Simulation summary

1. V3CAs (space group Cmcm): r2SCAN surface energy γ of the lowest-energy face in its most stable termination at the carbon-rich limit 1.35 J/m2
2. TaV3C (space group Pnma): r2SCAN surface energy γ of the lowest-energy face in its most stable termination at the carbon-rich limit 3.00 J/m2
3. Zr4InC3 (space group P6_3/mmc): r2SCAN surface energy γ of the lowest-energy face in its most stable termination at the carbon-rich limit 0.84 J/m2, Φ (lowest-energy face, lowest-energy termination, C-rich limit) 4.28 eV
4. CaLa2C (space group P-3m1): r2SCAN surface energy γ of the lowest-energy face in its most stable termination at the carbon-rich limit 0.48 J/m2
5. Zr2NbC3 (space group Pnma): r2SCAN surface energy γ of the lowest-energy face in its most stable termination at the carbon-rich limit 1.53 J/m2, Φ (lowest-energy face, lowest-energy termination, C-rich limit) 3.49 eV
6. Mo2C (space group Pbcn): r2SCAN surface energy γ of the lowest-energy face in its most stable termination at the carbon-rich limit 2.57 J/m2, Φ (lowest-energy face, lowest-energy termination, C-rich limit) 4.12 eV
7. LaMo2Si2C (space group P4/mmm): r2SCAN surface energy γ of the lowest-energy face in its most stable termination at the carbon-rich limit 0.71 J/m2, Φ (lowest-energy face, lowest-energy termination, C-rich limit) 2.45 eV
8. La3AlC3 (space group P2_1/c), rich: C: r2SCAN surface energy γ of the lowest-energy face in its most stable termination at the carbon-rich limit 0.49 J/m2, Φ (lowest-energy face, lowest-energy termination, C-rich limit) 2.78 eV
9. ScNb4C4 (space group I4/m): r2SCAN surface energy γ of the lowest-energy face in its most stable termination at the carbon-rich limit 1.98 J/m2, Φ (lowest-energy face, lowest-energy termination, C-rich limit) 3.62 eV
10. Y2CoC (space group Immm): r2SCAN surface energy γ of the lowest-energy face in its most stable termination at the carbon-rich limit 0.83 J/m2, Φ (lowest-energy face, lowest-energy termination, C-rich limit) 3.39 eV
11. Ti2SnC MAX phase: r2SCAN surface energy γ of the lowest-energy face in its most stable termination at the carbon-rich limit 1.03 J/m2, Φ (lowest-energy face, lowest-energy termination, C-rich limit) 5.04 eV
12. Ti3ZnC2 (space group P6_3/mmc): r2SCAN surface energy γ of the lowest-energy face in its most stable termination at the carbon-rich limit 1.39 J/m2, Φ (lowest-energy face, lowest-energy termination, C-rich limit) 4.10 eV
13. Hf3SiC2 (space group P6_3/mmc): r2SCAN surface energy γ of the lowest-energy face in its most stable termination at the carbon-rich limit 2.06 J/m2, Φ (lowest-energy face, lowest-energy termination, C-rich limit) 3.36 eV
14. Y2NbC2 (space group C2/c): r2SCAN surface energy γ of the lowest-energy face in its most stable termination at the carbon-rich limit 1.32 J/m2, Φ (lowest-energy face, lowest-energy termination, C-rich limit) 2.83 eV
15. Hf2NbC3 (space group Pnma): r2SCAN surface energy γ of the lowest-energy face in its most stable termination at the carbon-rich limit 1.67 J/m2, Φ (lowest-energy face, lowest-energy termination, C-rich limit) 3.54 eV
16. TaNb2C2 (space group R-3m): r2SCAN surface energy γ of the lowest-energy face in its most stable termination at the carbon-rich limit 2.12 J/m2, Φ (lowest-energy face, lowest-energy termination, C-rich limit) 4.05 eV